Simulation summary

## gallium nitride (GaN), Cu substitutional on Ga (Cu_Ga), charge +1, spin 3/2, about C3v symmetry, nucleus: N with 1 Cu at 1.96 Å and 3 Ga at 1.97 to 1.98 Å, 1.96 Å from the atom with the most spin, mean of 3 alike
r2SCAN on HSE06 geometries results
quadrupole coupling eQVzz/h of ¹⁴N: 1.16 MHz
net spin on the atom (in its Voronoi cell): 0.369 electrons

## boron-doped wurtzite GaN (25% of cation sites), fully relaxed, single Ga36B12N48 SQS
HSE results
remark: this method missed its lab check
calculated band gap (counting any defect levels): 3.79 eV

## CHCHCHCHC(C)O adsorbed on Ir(211)
optB88-vdW//rev-vdW-DF2 results
remark: the same calculation in rev-vdW-DF2 missed its lab check
formation energy (against CH4(g), H2O(g) and H2(g)): 5.50 eV

## the reactant complex of the gas-phase ligand exchange YCl3 + Al(CH3)3 → Y(CH3)Cl2 + Al(CH3)2Cl, singlet
PBE0-D3(BJ)//ωB97X-D3(BJ) results
remark: not checked against measurements
enthalpy at 298 K relative to the separated reactants: -79.7 kJ/mol

## β-Si3N4(0001) surface terminated with 6.0 OH nm⁻² and 6.0 NH nm⁻², reaction O-H* + Ru(dmpd)2 → O-Ru(dmpd)* + Hdmpd (Ru(dmpd)2 = bis(2,4-dimethylpentadienyl)ruthenium), 10 Pa gas pressure, 1.50 nm² cell
transition-state theory on HSE06-D3(BJ)//r2SCAN+rVV10 results
remark: r2SCAN+rVV10 missed its lab check on sticking probabilities; a lower path may exist; the saddle may be that of another motion; the slab has a lower form
Arrhenius activation energy of the reaction from the adsorbed state (250 °C): 1.15 eV
log10 of the rate constant of the reaction from the adsorbed state in s⁻¹ (250 °C): 1.8
log10 of the reverse rate constant in s⁻¹ (250 °C): 8.5
log10 of the reaction probability per collision (250 °C): -8.0

## polar orthorhombic (Pca21) ZrO2 with Ca on 6.25% of the cation sites and compensating vacancies on 3.12% of the O sites, stress-free, one quasi-random Zr30Ca2O62 cell, lowest unconstrained path found for polarization reversal in 32 formula units
GGA-PBEsol results
remark: not checked against measurements; the polar phase is strongly distorted
switching barrier: 20.6 meV per formula unit

## gas-phase reaction RhH(PF3)4 → Rh(PF3)4 + H
ωB97M(2)//PBE0-D3(BJ) results
remark: not checked against measurements
bond dissociation enthalpy at 298 K: 325.8 kJ/mol

## zinc blende GaN with Er on 25% of the cation sites, stress-free, one quasi-random Ga36Er12N48 cell
r²SCAN results
remark: not checked against measurements
energy relative to the wurtzite phase: 71.5 meV per formula unit

## hcp Ru(0001) / ~10 Å melt-quenched Ti3SiN4 / hcp Ru(0001) junction, lowest-energy structure of 3 small-cell samples, stack written from bottom to top, close-packed directions parallel
GGA-PBEsol results
remark: the same calculation in r2SCAN missed its lab check; a learned potential made the glass
rigid work of separation (at the weakest rigid cut): 3.93 J/m²
relaxed work of separation (at the weakest rigid cut): 2.94 J/m²
rigid work of separation (between the lower Ru and the Ti3SiN4): 3.93 J/m²
rigid work of separation (between the Ti3SiN4 and the upper Ru): 4.39 J/m²

## reaction NiPr(g) + e⁻ → (CH3)2CN(g) + H⁻(g), parent molecule: isopropylnitrene
ωB97M-V//ωB97X-D3(BJ) results
remark: not checked against measurements
thermochemical threshold energy at 0 K: 0.38 eV

## gaseous Mo(EtCp)2H2, name: bis(ethylcyclopentadienyl)dihydridomolybdenum
r2SCAN-D4//ωB97X-D3(BJ) results
remark: not checked against measurements
vertical ionization energy: 6.08 eV
adiabatic ionization energy: 5.89 eV

## hafnium oxide (HfO2), lattice Hf atom given an initial recoil energy, monoclinic baddeleyite structure, axes a < b < c, β = 99°, bonded to 7 O, 192-atom cell at 0 K, kicked along [1 0.27 -0.19], 39° from pointing at a bonded neighbour, on a line that passes 0.9 Å from the O atom 4.3 Å ahead
r2SCAN molecular dynamics results
greatest kinetic energy of any other atom (after a recoil of 35.7 eV): 2.2 eV